DFT results

Formula, Symmetry, Case, lab value, Method, Remark, Result
monoclinic InAl4As2Sb3, Cm, "neutral indium-on-arsenic antisite (In(As)) (site 2 of 2), calculated in a cell of 30 atoms", -, HSE06, -, computed widest gap near the Fermi level 0.888 eV; computed gap between filled and empty levels 0.000 eV
monoclinic K2P2O5F2, C2/c, "cesium-on-potassium substitution (Cs(K)), substituted fraction x = 1/8", -, r2SCAN, doubtful: the cell isn't fully relaxed, computed widest gap near the Fermi level 5.867 eV; computed gap between filled and empty levels 5.867 eV
monoclinic Ti6C5, C2/m, "(110) surface plane, thickness t = 13.1 Å", -, r2SCAN, -, work function 2.63 eV
orthorhombic Hf3GaC, Cmcm, "neutral hafnium-on-gallium antisite (Hf(Ga)), calculated in a cell of 30 atoms", -, HSE06, -, density of states within about 0.4 eV of the Fermi level 0.410 states/eV per atom
monoclinic Mo2Re2S5Se3, Pm, -, -, r2SCAN+D3(BJ), -, density 7.128 g/cm³; mean distance to the nearest neighbour 2.408 Å; lattice constant a 5.592 Å; lattice constant b 3.181 Å; lattice constant c 12.59 Å; β of the conventional cell 90.37 °
monoclinic Zn6S2SeTe3, Cm, "neutral native sulfur interstitial (S(i)), calculated in a cell of 36 atoms", -, HSE06, -, computed widest gap near the Fermi level 1.876 eV; computed gap between filled and empty levels 1.876 eV
PdSnSe4, -, "neutral selenium-on-tin antisite (Se(Sn)) in a sheet, calculated in a cell of 36 atoms", -, PBEsol, -, ionization energy 5.62 eV
SrCuSn2, -, "film with its surfaces parallel to the (001) planes, thickness ~9 Å, Pb replacing the outermost Sn atoms", -, optPBE-vdW, -, work function 3.97 eV
tetragonal MnNi6Ga, P4/mmm, "iron-on-nickel substitution (Fe(Ni)) (next to 4 Mn and 8 Ni), substituted fraction x = 1/24", -, r2SCAN, -, substitution energy 0.37 eV
tetragonal TiTaWRu, P4mm, -, -, mTASK, -, density of states within about 0.2 eV of the Fermi level 0.507 states/eV per atom; mean Fermi velocity 5.164 10⁵ m/s
BaAlSnH, P3m1, "neutral Sn vacancy, 36-atom cell, from the pure elements", -, HSE06, doubtful: it includes the strain energy of another functional's geometry, formation energy 3.09 eV
tetragonal AgCuZn2, I-4m2, "(100) surface plane, thickness t = 9.3 Å", -, r2SCAN, -, surface energy 1.26 J/m²
tetragonal Pt4Pd4Zn, I4/mmm, -, -, HLE17, -, density of states within about 0.2 eV of the Fermi level 1.155 states/eV per atom
Ga3AlP2Sb2, P3m1, "(11-20) surface, 4.1 Å film", -, r2SCAN, -, mean distance to the nearest neighbour 2.369 Å; distance between the film's outermost nuclei 2.968 Å; shortest distance between two atoms 2.285 Å
orthorhombic Mg2Rh, Cmcm, "(001) surface plane, thickness t = 13.4 Å", -, HSE06, -, computed band gap 0.00 eV
V2MoMn, P4/mmm, "Fe substituting for Mn, 1 in 8", -, SOGGA, doubtful: it includes the strain energy of another functional's geometry, substitution energy 0.12 eV
monoclinic Li2Ti3O7 (lithium trititanate), P21/m, -, -, DD-r2SCANH, -, computed widest gap near the Fermi level 5.582 eV; computed gap between filled and empty levels 5.582 eV
orthorhombic WMoIrAg, Pmm2, "neutral missing silver atom (v(Ag)) (next to 4 Ag, 2 Mo and 6 W), calculated in a cell of 32 atoms", -, r2SCAN, -, mean outward shift of the defect site's first shell of neighbours -0.046 Å; largest shift of a host atom 0.092 Å
Ba2GaSnAs, P-1, "neutral Ba vacancy (10-fold site), 30-atom cell, from the pure elements", -, PBEsol, doubtful: a label or description may not fit the structure that was computed, formation energy 3.94 eV
rhombohedral Ba2PdCuAl6, R-3m, -, -, GAM, -, density of states within about 0.4 eV of the Fermi level 0.321 states/eV per atom
hexagonal BaMg6Ga4, P-6m2, "neutral missing gallium atom (v(Ga)) (9-fold site), calculated in a cell of 33 atoms", -, HSE06, -, density of states within about 0.4 eV of the Fermi level 0.304 states/eV per atom
Hf2W4Mo2Si15As, Amm2, -, -, r2SCAN-L, -, density of states within about 0.4 eV of the Fermi level 0.275 states/eV per atom
tetragonal RbSrCl3, P4/mbm, -, -, r2SCAN, -, elastic constant C44 8.49 GPa; Poisson's ratio (Hill average) 0.309; longitudinal speed of sound in a polycrystal 3.647 km/s; transverse speed of sound in a polycrystal 1.916 km/s; elastic Debye temperature 196.9 K
tetragonal Al2SiSe, I-42d, "(110) surface plane, thickness t = 8.0 Å", -, MS-PBEl, -, electron affinity 4.14 eV
TaZn2Ga4, I4/mmm, "neutral Ga interstitial, 28-atom cell, from the pure elements", -, r2SCAN, doubtful, formation energy 1.04 eV
monoclinic KLaSiS4, P21, "lead-on-potassium substitution (Pb(K)), substituted fraction x = 1/4", -, r2SCAN, -, lattice constant a 6.657 Å; lattice constant b 6.618 Å; lattice constant c 8.691 Å; mean distance from the doped site to its 8 nearest neighbours 3.339 Å; change in volume per atom -0.110 %
tetragonal Cu2PSe4, I-42m, "(101) surface plane, thickness t = 9.7 Å", -, optB86b-vdW, -, computed band gap 0.00 eV
rhombohedral MnFe, R-3m, -, -, MS1, -, mean Fermi velocity 4.308 10⁵ m/s
fcc silver, -, "(311) surface plane, thickness t = 12.2 Å", Ag (Fm-3m): mean surface energy 1.14 J/m², r2SCAN, -, surface energy 1.03 J/m²
Fe12GaGe3, Imm2, -, -, PET-OMat-S (machine-learned potential), -, volume 12.0 Å³ per atom
orthorhombic Sr3Cu2Ge3, Cmcm, "neutral missing strontium atom (v(Sr)) (9-fold site), 32-atom supercell, elemental reference states", -, optB88-vdW, doubtful: it includes the strain energy of another functional's geometry, formation energy 2.58 eV
Zr10Ga6N, P-31m, -, -, MACE-MPA-0 (machine-learned potential), -, formation energy -0.73 eV per atom